Relaxed structures from a DFT study of the reaction (CH3)3CNH2* → CH3C(CH2)(CH3)NH2* + H* on Mo(110) precovered with 1.7 PhEt per nm²

They can include metastable forms and reference structures, such as a clean host or a free molecule. Learned potentials proposed many of the starting structures, and made any amorphous part.

A slab (C24H30Mo100), relaxed in rev-vdW-DF2 with the first 50 atoms held:
154
Lattice="13.6343 0 0 -4.5448 12.8545 0 0 0 25" pbc="T T F"
Mo 0 0 6
Mo 2.727 0 6
Mo 5.454 0 6
Mo 8.181 0 6
Mo 10.907 0 6
Mo -0.909 2.571 6
Mo 1.818 2.571 6
Mo 4.545 2.571 6
Mo 7.272 2.571 6
Mo 9.998 2.571 6
Mo -1.818 5.142 6
Mo 0.909 5.142 6
Mo 3.636 5.142 6
Mo 6.363 5.142 6
Mo 9.089 5.142 6
Mo -2.727 7.713 6
Mo 0 7.713 6
Mo 2.727 7.713 6
Mo 5.454 7.713 6
Mo 8.181 7.713 6
Mo -3.636 10.284 6
Mo -0.909 10.284 6
Mo 1.818 10.284 6
Mo 4.545 10.284 6
Mo 7.272 10.284 6
Mo 0.909 1.286 8.226
Mo 3.636 1.286 8.226
Mo 6.363 1.286 8.226
Mo 9.089 1.286 8.226
Mo 11.816 1.286 8.226
Mo 0 3.856 8.226
Mo 2.727 3.856 8.226
Mo 5.454 3.856 8.226
Mo 8.181 3.856 8.226
Mo 10.907 3.856 8.226
Mo -0.909 6.427 8.226
Mo 1.818 6.427 8.226
Mo 4.545 6.427 8.226
Mo 7.272 6.427 8.226
Mo 9.999 6.427 8.226
Mo -1.818 8.998 8.226
Mo 0.909 8.998 8.226
Mo 3.636 8.998 8.226
Mo 6.363 8.998 8.226
Mo 9.089 8.998 8.226
Mo -2.727 11.569 8.226
Mo 0 11.569 8.226
Mo 2.727 11.569 8.226
Mo 5.454 11.569 8.226
Mo 8.181 11.569 8.226
Mo 4.556 2.563 10.45
Mo 7.272 2.583 10.441
Mo 12.723 2.57 10.438
Mo 0.905 5.132 10.434
Mo 9.097 5.135 10.441
Mo 2.73 7.708 10.435
Mo 8.194 7.689 10.45
Mo 10.9 7.713 10.433
Mo -3.612 10.276 10.444
Mo -0.915 10.291 10.433
Mo 4.556 10.294 10.441
Mo 6.359 12.85 10.445
Mo 2.712 0.003 10.46
Mo 8.171 0.006 10.467
Mo 13.615 0.005 10.465
Mo 1.814 2.58 10.476
Mo 10.006 2.56 10.47
Mo -1.814 5.141 10.475
Mo 3.617 5.14 10.46
Mo 6.348 5.164 10.476
Mo 0.001 7.71 10.468
Mo 5.444 7.734 10.453
Mo 1.826 10.28 10.463
Mo 7.296 10.265 10.481
Mo 0.897 12.85 10.451
Mo 3.655 1.271 12.593
Mo 6.348 1.294 12.619
Mo 9.028 1.286 12.578
Mo 2.789 3.844 12.566
Mo 5.486 3.826 12.589
Mo 8.178 3.841 12.582
Mo 10.887 3.852 12.645
Mo -0.884 6.447 12.556
Mo 7.282 6.427 12.574
Mo 6.347 8.983 12.569
Mo 0.9 9.057 12.578
Mo 8.149 11.545 12.554
Mo -2.739 11.565 12.585
Mo 0.02 11.573 12.587
Mo 2.717 11.592 12.579
Mo 5.428 11.566 12.57
Mo 0.917 1.256 12.654
Mo 11.788 1.274 12.733
Mo 0.012 3.855 12.695
Mo 1.831 6.439 12.661
Mo 4.561 6.408 12.749
Mo 9.995 6.458 12.698
Mo -1.813 8.996 12.681
Mo 3.633 8.991 12.697
Mo 9.071 9.02 12.742
C 2.088 8.248 14.628
C -2.012 7.345 14.651
C -3.032 9.597 14.745
C -0.387 1.187 14.752
C 0.518 2.332 14.779
C 11.317 2.718 14.751
C 12.219 3.868 14.765
C 3.048 5.964 14.797
C 1.886 6.815 14.838
C 9.161 7.579 14.846
C 4.534 7.951 14.83
C 11.814 1.371 14.948
C 0.001 3.667 14.916
C 4.413 6.492 14.917
H -1.133 6.736 14.931
C 10.315 6.724 14.875
C -1.851 8.776 14.864
C 3.397 8.829 14.886
H 1.231 8.9 14.896
C 9.249 9.036 14.904
H 0.014 0.239 15.125
H 9.064 0.593 15.085
H 1.541 2.163 15.132
H 10.294 2.898 15.095
H 2.927 4.927 15.145
H -2.928 10.649 15.063
H 11.825 4.799 15.164
H 8.219 7.15 15.21
H 5.494 8.362 15.169
H 0.599 4.42 15.432
H 10.23 5.775 15.408
H 0.993 6.477 15.367
H -0.966 9.173 15.362
H 3.486 9.813 15.351
H 6.419 6.038 15.549
H 8.333 10.859 15.533
H 6.726 12.234 15.515
H 5.328 4.659 15.563
H 7.25 9.473 15.577
C 5.386 5.738 15.802
C 8.286 9.787 15.798
C 11.097 0.407 15.88
C 9.601 0.63 16.057
H 9.369 1.592 16.536
H 4.62 12.688 16.679
H 11.584 0.471 16.874
C 5.123 5.967 17.296
C 8.588 9.604 17.291
H 9.61 9.937 17.53
H 4.107 5.646 17.571
H 5.217 7.034 17.554
H 8.505 8.545 17.581
H 5.838 5.402 17.913
H 7.886 10.183 17.909
